Simulation summary

Task: estimate the r2SCAN+rVV10 result for a surface Hf atom (bonded to 6 O, and to Cl of the adsorbate; 1.6 Å below the adsorbate-free surface's top heavy atom; one of 2 alike) beside the adsorbed product of the step O-H* + SiCl4 → O-SiCl3* + HCl on HfO2(-111) (monoclinic, hydroxylated, 2.3 terminal OH nm⁻² + 2.3 bridging OH nm⁻²) (surface concentration Γ = 0.76 nm⁻²) (remark: the product may have lower forms).
Answer: shortest Hf-O bond distance 2.00 Å, longest Hf-O bond distance 2.29 Å and Hf(surface)-Cl(adsorbate) bond distance 2.65 Å